Si2CO6 (space group C2), N substituting for C, 1 in 6 | GGA-PBE | total spin magnetic moment of the cell 1 Bohr magnetons | largest atomic spin magnetic moment 0.203 Bohr magnetons